Simulation summary

Hf2CP (R3m) | DFT (PBEsol) | density of electronic states g(E) within roughly 0.2 eV on either side of the Fermi level 0.480 states/eV per atom | Fermi-surface average of v_F 4.057 10⁵ m/s | isotropically averaged Drude plasma energy 3.653 eV | unscreened plasma energy in the basal plane 3.378 eV | c-axis unscreened plasma energy 4.150 eV | product of resistivity and electron mean free path, averaged over directions 16.75 10⁻¹⁶ Ω m²
alpha-elemental tin | DFT (PBE) | density of electronic states g(E) within roughly 0.2 eV on either side of the Fermi level 0.086 states/eV per atom
hexagonal molybdenum monophosphide, at 4 GPa | DFT (PBEsol) | density of electronic states g(E) within roughly 0.2 eV on either side of the Fermi level 0.371 states/eV per atom | Fermi-surface average of v_F 6.467 10⁵ m/s | isotropically averaged Drude plasma energy 5.649 eV | unscreened plasma energy in the basal plane 5.342 eV | c-axis unscreened plasma energy 6.216 eV | product of resistivity and electron mean free path, averaged over directions 10.94 10⁻¹⁶ Ω m²
TiTaN (P3m1), on the lattice of TiWN | r2SCAN meta-GGA | density of electronic states g(E) within roughly 0.2 eV on either side of the Fermi level 0.237 states/eV per atom | Fermi-surface average of v_F 4.440 10⁵ m/s
Ag2Sc (I4/mmm) | DFT (PBE) | density of electronic states g(E) within roughly 0.2 eV on either side of the Fermi level 0.413 states/eV per atom | Fermi-surface average of v_F 5.100 10⁵ m/s
tetragonal hafnium(II) hydride | DFT (PBEsol) | density of electronic states g(E) within roughly 0.2 eV on either side of the Fermi level 0.165 states/eV per atom | Fermi-surface average of v_F 5.111 10⁵ m/s | Hill shear modulus 36.19 GPa | VRH Young's modulus 100.8 GPa | stiffness matrix element C11 261.3 GPa | stiffness matrix element C12 110.4 GPa
rutile osmium(IV) oxide, at 7.5 GPa | DFT (PBE) | density of electronic states g(E) within roughly 0.2 eV on either side of the Fermi level 0.466 states/eV per atom
GeSiTiV (Cmm2) | r2SCAN meta-GGA | density of electronic states g(E) within roughly 0.2 eV on either side of the Fermi level 0.596 states/eV per atom | Fermi-surface average of v_F 3.295 10⁵ m/s | isotropically averaged Drude plasma energy 4.559 eV | product of resistivity and electron mean free path, averaged over directions 10.32 10⁻¹⁶ Ω m²